{"formula": "CsSn7Se12S2", "sg": "#147", "xc": "r2SCAN+rVV10", "heat of formation [eV per atom]": -0.51}
{"formula": "Li2Y14IrO14I18Cl", "sg": "#2", "xc": "r2SCAN", "heat of formation [eV per atom]": -2.63}
{"formula": "Zn13InAsS13", "sg": "#146", "xc": "r2SCANh", "heat of formation [eV per atom]": -0.94}
{"formula": "CsTaW3S8", "sg": "#187", "xc": "r2SCAN+rVV10", "heat of formation [eV per atom]": -1.13}
{"formula": "RbNa2Y3Hg6", "sg": "#129", "xc": "r2SCAN+rVV10", "heat of formation [eV per atom]": -0.40}
{"formula": "MoFeGe", "sg": "F-43m", "xc": "r2SCAN", "heat of formation [eV per atom]": -0.05}
{"formula": "ZrTaO4", "sg": "P21/c", "xc": "r2SCAN", "heat of formation [eV per atom]": -3.21}
{"formula": "Ba11Ti8O26(O2)", "sg": "#47", "xc": "r2SCAN+U+rVV10", "heat of formation [eV per atom]": -3.27}
{"formula": "Ca9Si4O16(O2)", "sg": "#4", "xc": "HSE06", "heat of formation [eV per atom]": -3.00}
{"formula": "Ce3(PO4)4", "sg": "#2", "xc": "r2SCAN+U", "heat of formation [eV per atom]": -3.00}
{"formula": "Sr4CdCl10", "sg": "#87", "xc": "r2SCAN+rVV10", "heat of formation [eV per atom]": -2.57}
{"formula": "Nb6BiTe", "sg": "Pm-3", "xc": "r2SCAN", "heat of formation [eV per atom]": -0.14}
{"formula": "Ta2Ga3Ge", "sg": "#38", "xc": "r2SCAN", "heat of formation [eV per atom]": -0.25}
{"formula": "Li4Sc3Zr7Ir8Cu3Sn6Sb4", "sg": "#8", "xc": "r2SCAN", "heat of formation [eV per atom]": -0.82}
{"formula": "CsTl3Mo2O8", "sg": "#164", "xc": "r2SCAN+rVV10", "heat of formation [eV per atom]": -1.84}
{"formula": "YIn3Se6", "sg": "#146", "xc": "r2SCAN+rVV10", "heat of formation [eV per atom]": -1.00}
{"formula": "PbCd2S3", "sg": "#164", "xc": "r2SCAN+rVV10", "heat of formation [eV per atom]": -0.71}
{"formula": "Ag2In2TeSe3", "sg": "#5", "xc": "r2SCANh", "heat of formation [eV per atom]": -0.54}
{"formula": "V2O5", "sg": "#62", "xc": "r2SCAN", "heat of formation [eV per atom]": -2.45, "lab value": "V2O5 (Pmmn): formation enthalpy -373 kcal/mol (298 K)"}
{"formula": "NaGaTe2", "sg": "#140", "xc": "r2SCAN+rVV10", "heat of formation [eV per atom]": -0.71}
{"formula": "gamma-Ir2Zn11", "xc": "r2SCAN", "heat of formation [eV per atom]": -0.23}
{"formula": "MoO3", "sg": "#198", "xc": "r2SCAN+U", "heat of formation [eV per atom]": -1.87, "lab value": "MoO3 (orthorhombic, Pnma): formation enthalpy -745.17 kJ/mol (298.15 K, combustion calorimetry)"}
{"formula": "InAlSiO5", "sg": "#62", "xc": "r2SCAN", "heat of formation [eV per atom]": -2.67}
{"formula": "hexagonal GaS", "xc": "vdW-DF-cx", "heat of formation [eV per atom]": -0.67, "lab value": "formation enthalpy -209.3 kJ/mol (298 K)"}